WC gives MgZnO₂ (P3m1) (remark: doubtful) a hole conductivity effective mass (directional harmonic mean) of 0.740 m₀.